Computed values

| Crystal | Space group | System | Theory | Remark | Result |
|---|---|---|---|---|---|
| BiSbTe3 | P2/m | Mn at an interstitial site (Mn_i), chemically ordered alloy | r2SCAN+rVV10 with HSE06 band edges | a lower state may be missing; a further charge may be stable; this method missed its lab check | upper limit of the stable charge-state range 2 e; lowest value of q among the stable charge states 1 e |
| 2H-MoS2 | P63/mmc | O on S's site next to Ti on Mo's site, 2H polytype, at the measured lattice, charge -2, atom: Mo with 1 O at 2.06 Å and 5 S at 2.39 to 2.41 Å, 2.1 Å from the defect | r2SCAN | - | ground-state partial charge on molybdenum from Bader analysis 1.37 e; shift in the QTAIM atomic charge of Mo from its value in the defect-free crystal 0.11 e |
| 3C-SiC | F-43m | C on Si's site next to a vacancy of Si, 3C polytype, charge -1, spin 3/2, about Cs symmetry | r2SCAN on HSE06 geometries | - | spin population summed over all C atoms 2.90 electrons; spin population summed over all Si atoms 0.10 electrons |
| a-InZnO (In:Zn = 2:1) | - | In atom (bonded to 6 O; 3.40 Å from the defect) at interstitial H (charge -1; as H on metal; nearest metals In at 1.8 Å, In at 1.9 Å, In at 3.0 Å, In at 3.4 Å and Zn at 3.7 Å) | LAK on r2SCAN geometries | such values missed their lab check, which had only other elements; a learned potential made the glass; usually not the lowest form at this charge; includes a lasting rearrangement of the glass | nuclear quadrupole interaction constant C_Q(¹¹⁵In) -168 MHz |
| transition state of the gas-phase protolysis Pt(CH3)2(cod) + PH3 → Pt(CH3)(PH2)(cod) + CH4 | - | singlet path, step 1 of 2; cod: 1,5-cyclooctadiene | ωB97X-D3(BJ) | - | unsigned imaginary frequency ν_i 228 cm^-1; additional inter-reactant Pt–H bond distance 1.68 angstrom; Mayer bond order of the additional Pt–H bond between the two reactants 0.45; Hirshfeld charge of the first reactant fragment 0.07 e |
| hydroxylated (101) face of α-cristobalite SiO2 with 4.9 OH nm⁻² present as single silanols | - | band of the bend of OH bonded to Hf and Si (one mode per cell) at the reacting site after the step O-HfCl3* + iPrOH → O-HfCl2(OiPr)* + HCl (earlier: HfCl4 binds at O-H and loses Cl as HCl), supercell cross-section 1.6 nm² | r2SCAN+rVV10 | not checked against measurements; the product may have lower forms | IR intensity per cell with the field normal to the surface 140 km/mol |
| bixbyite indium(III) oxide | - | complex formed by a substitutional Mg impurity at the In site and a substitutional Ge impurity at the In site (Mg_In–Ge_In), charge +1, spin 1/2, on the In site with 6 O at a mean 2.18 Å and the In site with 6 O at a mean 2.19 Å, about C1 symmetry, nucleus: Mg with 6 O at 2.09 to 2.28 Å, part of the defect, 2.12 Å from the atom with the most spin | r2SCAN on HSE06 geometries | a lower, rearranged state exists; the isotropic part lacks core polarization | isotropic hyperfine constant a(²⁵Mg) 3.42 MHz; ²⁵Mg axial hyperfine parameter b (A∥ = a + 2b) -0.17 MHz |
| amorphous In-Ga oxide (In:Ga = 3:1) | - | O atom (bonded to 4 In at 2.13 to 2.30 Å), defect-free, quenched sample 5 | LAK on r2SCAN geometries | such values missed their lab check; a learned potential made the glass | ¹⁷O quadrupolar coupling constant C_Q -2.23 MHz |
| SiCl3OH(ads) → SiCl2OH(ads) + Cl(ads) on Si-terminated Mo5Si3(110) | - | - | harmonic transition-state theory on r2SCAN+rVV10//rev-vdW-DF2 | the same calculation in rev-vdW-DF2 missed its lab check on barriers | log10 of the forward rate constant in s⁻¹ at 200 °C 4.8; log10 of the forward rate constant in s⁻¹ at 300 °C 6.1; log10 of the forward rate constant in s⁻¹ at 400 °C 7.0; log10(k_rev/s⁻¹) at 300 °C, per site at unit coverages -7.4; log10 of the reaction probability per incident gas molecule at 300 °C -6.7 |
| monoclinic hafnia | - | complex formed by an O vacancy and a substitutional Ba impurity at the Hf site (V_O–Ba_Hf), charge -1, spin 1/2, on the O site with 3 Hf at a mean 2.08 Å, about C1 symmetry, nucleus: Hf with 6 O at 2.07 to 2.19 Å, with the most spin | r2SCAN on HSE06 geometries | - | N↑ − N↓ in the atom's Voronoi cell 0.292 electrons |
| corundum (aluminum oxide) | - | complex formed by Cu at an interstitial site and a substitutional C impurity at the O site (Cu_i–C_O), charge +1, spin 1, about C1 symmetry, nucleus: Al with 5 O at 1.84 to 2.04 Å and 1 C at 2.02 Å, 2.02 Å from the atom with the most spin | HSE06 | the isotropic part lacks core polarization | smallest-magnitude principal value of the ²⁷Al hyperfine tensor 13.5 MHz; principal ²⁷Al hyperfine coupling of second-largest magnitude 13.6 MHz; aluminum-27 A-tensor principal value with the largest magnitude 22.1 MHz |
| glassy Sc2O3 | - | one Ar atom, energetically preferred site in one glass model, centered 1.22 Å from the nearest atom of the unperturbed network, closest approach Ar–O at 2.65 Å | r2SCAN+rVV10 | not checked against measurements; a learned potential made the glass; bonds of the glass change | ΔE_sol (free gas → dissolved state, negative if exothermic) 1.94 eV; zero-point energy correction to the solution energy 0.03 eV |
| P_O in free-standing monolayer BiOCl | - | - | r2SCAN+rVV10 | such values missed their lab check | transition level (1+/1−) above E_v 1.89 eV; transition level (1+/1−) below E_c 1.30 eV; Fermi-level position of the +1/-1 charge-state transition, with the vacuum level as zero -5.82 eV |
| the reactant complex of the gas-phase abstraction Cu(Me-amd) + O → Cu(CH3NC(CH2)NCH3) + OH | - | triplet; Me-amd: N,N'-dimethylacetamidinate | PBE0-D3(BJ)//ωB97X-D3(BJ) | not checked against measurements | H(298 K) − ΣH(free reactants, 298 K) -265.7 kJ mol⁻¹ |
| CH3CHCHC adsorbed on Ir(100) | - | - | rev-vdW-DF2 | this method missed its lab check | formation energy relative to CH4(g) and H2(g) 2.54 eV |
| one Cl atom on free-standing monolayer h-BN with a four-atom hole (one B and its three neighbours) | - | - | r2SCAN+rVV10 | r2SCAN+rVV10 missed the one such barrier measured; bonds of the sheet break open | transition-state energy E_TS for penetration (isolated-atom reference) -1.44 eV; energy relative to ½ Cl2 at the transition state for passing through -0.15 eV; penetration TS energy referenced to an adatom on the defect-free sheet -0.80 eV |
| interstitial O near the interface of SiO2 on the polar faces of Al0.25Ga0.75N | - | 0.5 Å into the amorphous SiO2 from interface 2, the N face, (000-1), of Al0.25Ga0.75N against SiO2, bonded to 2 Si at charge 0, bonded to 1 Ga + 1 Si at charge -2, Fermi level at the VBM of Al0.25Ga0.75N, against O2 molecules | HSE06 | one site in one model; not converged with the cell's size; an unsure charge correction; its depth differs with its charge; not checked against measurements | formation energy of the -2 charge state 4.67 eV |
| amorphous oxide with a metal composition of In:Ga:Zn = 1:3:6 | - | O atom (neighbours Ga at 1.89 Å (which has 5 O), Zn at 1.95 Å (4 O), Zn at 2.12 Å (4 O), Ga at 2.17 Å (4 O); 2.84 Å from the defect) at an O vacancy with one H 2.4 Å away (charge 0; as H on metal; the missing O was bonded to 1 Ga and 2 Zn; the metals nearest to the vacant site are Zn at 1.6 Å, Ga at 1.8 Å, Ga at 2.7 Å, Zn at 2.9 Å and Zn at 3.4 Å) | r2SCAN | a learned potential made the glass; this form is never the stable one in HSE06 | s-orbital spin population in the atom's PAW sphere 0.007 electrons; spin-up minus spin-down p occupancy of the atom's PAW sphere 0.066 electrons |
| amorphous In-Ga-Zn oxide (In:Ga:Zn = 2:1:1) | - | O atom (bonded to 1 In and 2 Ga; to 1 In, 1 Ga and 1 Zn without the defect; 2.08 Å from the defect) at an O vacancy (charge +2; the missing O was bonded to 1 In, 2 Ga and 1 Zn; nearest metals Ga at 2.1 Å, Ga at 2.3 Å, In at 2.7 Å, Ga at 3.0 Å and Zn at 3.0 Å) | HSE06 on r2SCAN geometries | such values missed their lab check; a learned potential made the glass; includes a lasting rearrangement of the glass | ¹⁷O quadrupolar coupling constant C_Q 6.51 MHz |
| the aqueous cleavage of the Nb-N bond of NbO(OH)2-NHNbO(OH)2 (a cluster model of the oxidised surface of a nitride of Nb) by H2O2 (keeping its O-O bond) | - | 3 further explicit waters, etchant at 1 mol/L, an alternative to the lowest path found, a path on which the metal first binds the new group | PBE0-D3(BJ)/SMD//B3LYP-D4 | this method missed its lab check; the metal has fewer neighbors than in many solids, so may react far more easily than its film; the metal may hold too few waters; ωB97M-V's barriers on metals are below measured ones; forms with a further bridge, which can be much lower, were left out | Gibbs energy of activation at 25 °C taken as the largest increase from the reactants or any preceding minimum 39.7 kJ mol⁻¹ |
| initially bare TiN(100), then modified (added O: 11.2 per nm²) | - | recoil ejection of O from the surface, kick along the outward normal to the O atom, which has 2 O-Ti bonds to the surface and is outermost, 0.71 nm² cell at 0 K | r2SCAN | - | mean d_O-Ti to the surface prior to the kick 1.83 angstrom; Bader charge on the kicked O atom before the kick -1.09 e; pre-recoil average Bader net charge of the titanium atoms bonded to it 2.10 e |
| a-GaZnO (Ga:Zn = 1:5) | - | O vacancy holding one H (charge 0; as H on metal; the missing O was bonded to 4 Zn; nearest metals Zn at 1.9 Å, Zn at 1.9 Å, Zn at 2.2 Å, Zn at 2.7 Å and Zn at 2.9 Å) | HSE06 | not checked against measurements; a learned potential made the glass; it may ionize in a larger cell | E(q) − [E(q+1) + E(q−1)]/2 (positive means charge state q is never stable) 0.58 eV |
| C-type yttria | - | O self-interstitial (O_i), spin-polarized, total moment 0 μB at charge state 0 and 1 μB at charge state -1, not the lowest-energy structure but a metastable one at charge state 0 | r2SCAN | one charge is never the lowest (negative U); one vibration describes it poorly; such values missed their lab check | energy of the effective phonon mode at charge 0, 1D configuration coordinate for the 0/-1 transition 38 meV; energy of the effective phonon mode at charge -1, 1D configuration coordinate for the 0/-1 transition 33 meV |
| exit-channel complex of the gas-phase Hf(CH3)I3 + Al(CH3)3 → Hf(CH3)2I2 + Al(CH3)2I ligand exchange | - | spin-zero state | ωB97X-D3(BJ) | - | Hf-I bond length (bond that breaks during the reaction) 2.92 angstrom; Mayer bond order of the Hf–I bond broken in the reaction 0.60; Al-C bond length (bond that breaks during the reaction) 2.01 angstrom; Mayer bond order of the Al–C bond broken in the reaction 0.82; Hf–C distance (bond formed in the reaction) 2.62 angstrom; Mayer bond order of the new Hf–C bond made by the reaction 0.37 |
| F adsorbed on clean W(100), coverage 7.5 nm⁻² | - | 0.80 nm^2 surface supercell | rev-vdW-DF2//r2SCAN+rVV10 | r2SCAN+rVV10 missed its lab check on level shifts; r2SCAN+rVV10's magnetism here may be an artefact | electron work function 6.15 eV; work function change relative to the unmodified surface 1.58 eV |
| wurtzite gallium nitride | - | complex formed by a Ga vacancy and a substitutional P impurity at the N site (V_Ga–P_N), net spin moment: 1 μB for charge 0, 0 μB for charge -1 | DD-r2SCAN | the same atoms are lower as another defect; it has rearranged away from the named sites | ΔQ in the one-dimensional configuration coordinate diagram (0/-1) 9.84 amu^½ Å; maximum atomic displacement between charge states 0 and -1 1.16 angstrom |
| θ-TaN(0001) with Ta termination, bare | - | etch step CF4(g) → CF3 (on 3 Ta) + F (on 3 Ta) (CF4 breaking its C-F bond), 0.89 nm^2 surface supercell | RPBE//r2SCAN+rVV10 | not checked against measurements; a structure isn't fully relaxed; its electronic state is in doubt; the surface is metastable, as it has a lower form | activation energy from the adsorbed state 1.35 eV; transition state energy with respect to the separated reactants 1.47 eV; E_b,rev 3.22 eV; E_a,overall (largest rise from any state to a later one) 1.47 eV |
| wurtzite GaN alloyed with Sr and Ge at 16.7% and 16.7% of the cation sites, respectively | - | stress-free, single Ga32Sr8Ge8N48 special quasirandom structure, lowest-barrier path found without constraints for polarization reversal in 48 formula units | LDA | not checked against measurements | switching barrier E_b 73.3 meV per formula unit |
| N at the O site near the SiO2-on-GaN polar-face interfaces | - | 2.3 Å into the amorphous SiO2 from interface 1, the Ga face, (0001), of GaN against SiO2, at a site bonded to 2 Si, Fermi level at the VBM of GaN, against N2 molecules and O2 molecules | HSE06 | one site in one model; not checked against measurements | formation energy of the +1 charge state 4.96 eV; formation energy of the 0 charge state 5.27 eV; formation energy of the -1 charge state 7.22 eV |
| Ti,C-codoped wurtzite Al0.67Sc0.33N with 8.33% of the cation sites occupied by Ti and 8.33% of the anion sites by C | - | fully relaxed, one Al28Sc16Ti4C4N44 SQS, uniform switching through the layered hexagonal (P6_3/mmc) structure | PBEsol | not checked against measurements | switching barrier E_b 35.6 meV per formula unit; E_reversed − E_initial (dopants fixed in place) 22.3 meV per formula unit; spontaneous polarization P_s (half the switched charge along c) 94.5 μC/cm2 |
| amorphous In-Zn oxide (In:Zn = 5:1) | - | In atom (bonded to 5 O; 3.80 Å from the defect) at interstitial H (charge +1; as a hydroxyl; nearest metals In at 2.4 Å, In at 2.6 Å, Zn at 2.8 Å, In at 2.8 Å and In at 2.8 Å) | r2SCAN | such values missed their lab check, which had only other elements; a learned potential made the glass | nuclear quadrupole interaction constant C_Q(¹¹⁵In) -195 MHz; quadrupole asymmetry parameter η 0.83 |
| a-InGaZnO4 at a surface coverage of 6.9 OH/nm² | - | reaction O-H* + InCp → O-In* + CpH (first ligand exchange), slab area 1.16 nm² per cell | HSE06-D3(BJ)//r2SCAN+rVV10 | one patch of a glass that a learned potential made | theoretical thin-slab band gap including surface states before the reaction 3.00 eV; highest occupied level of the slab relative to the vacuum level before the reaction -6.69 eV; vacuum-aligned lowest empty level of the slab before the surface reaction -3.68 eV; theoretical energy gap of the thin slab including surface states at the reaction's saddle point 1.79 eV; theoretical thin-slab band gap including surface states after the reaction and removal of any gaseous product 2.55 eV; energy of the slab's highest occupied state with respect to vacuum after reaction and desorption of any gaseous byproduct -6.21 eV |